First-principles data

crystal	space group	case	method	remark	result
Bi2CuScS5	Cmc2_1, no. 36	-	HSE06+SOC	-	intrinsic carrier concentration ni at T = 900 K 4.7e+16 per cm³
Cs3Fe2Cl9	P-3m1, no. 164	-	r²SCAN+U+rVV10	-	E_hull 29 meV per atom; mass density 3.58 g cm⁻³
Pr4NS3Cl3	P6_3mc, no. 186	-	DFT (r2SCAN)	signs depend on the cell's orientation	second-order nonlinear coefficient d33 14.4 pm/V; second-order nonlinear coefficient d31 -2.65 pm/V
W2MoSe4S2	P3m1, no. 156	electrons	HSE06+SOC	-	S at carrier concentration 1e+18 cm⁻³ and T = 900 K -477 μV K⁻¹; S at carrier concentration 1e+19 cm⁻³ and T = 900 K -354 μV K⁻¹; S at carrier concentration 1e+20 cm⁻³ and T = 900 K -163 μV K⁻¹; S at carrier concentration 1e+21 cm⁻³ and T = 900 K -76 μV K⁻¹
dibismuth trimolybdenum dodecaoxide	P2_1/c, no. 14	at a temperature of 300 K	DFT (r2SCAN)	-	frequency below which phonons contribute 50% of κL in 100 nm grains 37 cm⁻¹; frequency below which phonons contribute 90% of κL in 100 nm grains 568 cm⁻¹
La5Mo4O16	P1	-	r²SCAN+U and PBEsol+U	signs depend on the cell's orientation	piezoelectric charge constant (d21) -0.2 pC/N; piezoelectric charge constant (d22) 1.0 pC/N; piezoelectric charge constant (d23) -0.7 pC/N; piezoelectric charge constant (d24) -4.0 pC/N; piezoelectric charge constant (d25) 2.4 pC/N; piezoelectric charge constant (d26) 0.6 pC/N
Bi2Cu2O2SeS	P4mm, no. 99	-	DFT (r2SCAN)	signs depend on the cell's orientation	linear electro-optic coefficient r33 4.65 pm/V; linear electro-optic coefficient r13 1.84 pm/V; linear electro-optic coefficient r51 1.11 pm/V
ditin trioxide	R-3, no. 148	-	r²SCAN+rVV10	-	dNN(Sn–O) 2.06 Å